Simulation summary

Formula & Space group & System & Functional & ⟨d$_{NN}$⟩ [angstrom] & Slab thickness between the outermost nuclei [angstrom] & min. internuclear distance [angstrom] \\
\hline
TiPd$_4$ & I4/m & (001) surface, d$_{slab}$ = 7.7 Å & DFT (r2SCAN) & 2.621 & 5.750 & 2.543 \\
Ba$_3$LaO$_4$ & I4/mmm & (100) surface, d$_{slab}$ = 13.4 Å & DFT (r2SCAN) & 2.531 & 11.11 & 2.307 \\
CuHfNS & R-3m & (11-20) surface, 9.0 Å film & DFT (r2SCAN) & 2.143 & 8.882 & 2.036 \\
Cr$_4$AuGeC$_2$ & P-6m2 & (11-20) surface, d$_{slab}$ = 7.2 Å & DFT-PBEsol & 2.075 & 5.863 & 1.874 \\
TiNiAl$_2$ & Cmcm & (001) surface, d$_{slab}$ = 9.4 Å & DFT (r2SCAN) & 2.423 & 8.703 & 2.340 \\
PtPd$_2$Te$_3$Se$_3$ & P3m1 & (11-20) surface, d$_{slab}$ = 5.9 Å & DFT (r2SCAN) & 2.530 & 3.710 & 2.426 \\
HgGa$_4$Sb$_4$Te & R3m & (11-20) surface, d$_{slab}$ = 4.4 Å & hybrid DFT (HSE06) & 2.617 & 2.825 & 2.593 \\
CuPt-ordered GaP$_{0.5}$As$_{0.5}$ & - & (11-20) surface, d$_{slab}$ = 5.9 Å & DFT (r2SCAN) & 2.364 & 4.491 & 2.317 \\
PdIn$_2$ & I4/mcm & (100) surface, d$_{slab}$ = 6.5 Å & DFT (r2SCAN) & 2.729 & 5.590 & 2.714 \\
Ca$_2$Pd$_2$In$_3$ & C2/m & (110) surface, d$_{slab}$ = 8.0 Å & DFT (r2SCAN) & 2.758 & 6.627 & 2.632 \\
AlB2PAs2 & Imm2 & (100) surface, 3.5 Å film & DFT (r2SCAN) & 1.997 & 2.068 & 1.910 \\
cesium silver bismuth chloride (Cs$_2$AgBiCl$_6$) & I4/m & (100) surface, d$_{slab}$ = 3.8 Å & DFT-PBEsol & 2.670 & 2.606 & 2.366 \\
CoAlGe & P4/nmm & (100) surface, d$_{slab}$ = 7.8 Å & DFT (r2SCAN) & 2.362 & 6.240 & 2.307 \\
ZrRuPdGa & I-4m2 & (100) surface, d$_{slab}$ = 8.4 Å & DFT (r2SCAN) & 2.645 & 6.518 & 2.582 \\
HfAgCuIn & F-43m & (110) surface, d$_{slab}$ = 6.9 Å & DFT (r2SCAN) & 2.754 & 5.265 & 2.673 \\
Sc$_2$Pd$_3$Sn$_2$ & R3m & (11-20) surface, d$_{slab}$ = 9.1 Å & DFT (r2SCAN) & 2.704 & 7.109 & 2.613 \\